Simulation summary

Calculations on n-type conduction in lithium titanium oxyphosphate (LiTiO(PO4)) (Pnma, #62) with HSE06 + SOC (remark: The electrons are so heavy that they may hop rather than move in bands, which the calculation assumes) yield a maximum PF/τ at 300 K of 8.3 ×10¹⁰ W/(m K² s), a maximum PF/τ at 600 K of 11 ×10¹⁰ W/(m K² s) and a maximum PF/τ at 900 K of 13 ×10¹⁰ W/(m K² s). With r²SCAN + SOC, we obtain for n-type conduction in PdTiGe (Pnma, #62) (remark: The undoped crystal's own electrons and holes change the coefficient by 10 μV/K or more up to 10²⁰ per cm³ at 300 K, up to 10²¹ at 600 K and up to 10²¹ at 900 K, and the second set's often at heavier doping and lower temperature too. Those values, of which some even have their sign reversed, hang on the overlap, and on giving electrons and holes the same relaxation time. HSE06 gives these bands no gap) a maximum PF/τ at 300 K of 5.5 ×10¹⁰ W/(m K² s), a maximum PF/τ at 600 K of 12 ×10¹⁰ W/(m K² s) and a maximum PF/τ at 900 K of 6.1 ×10¹⁰ W/(m K² s). Calculations on holes in TaSbO5 (C2/c, #15) with HSE06 + SOC yield a maximum PF/τ at 300 K of 6.3 ×10¹⁰ W/(m K² s), a maximum PF/τ at 600 K of 20 ×10¹⁰ W/(m K² s) and a maximum PF/τ at 900 K of 32 ×10¹⁰ W/(m K² s). With r²SCAN + SOC, we obtain for holes in Ba3Mg2Cu2Sb4 (P-3m1) (remark: The undoped crystal's own electrons and holes change the coefficient by 10 μV/K or more up to 10¹⁹ per cm³ at 600 K and up to 10¹⁹ at 900 K, and the second set's often at heavier doping and lower temperature too. Those values hang on the gap, and on giving electrons and holes the same relaxation time. r2SCAN usually makes a gap too narrow. HSE06 gives these bands a gap of 0.56 eV) a maximum PF/τ at 300 K of 2.4 ×10¹⁰ W/(m K² s), a maximum PF/τ at 600 K of 7.1 ×10¹⁰ W/(m K² s) and a maximum PF/τ at 900 K of 14 ×10¹⁰ W/(m K² s).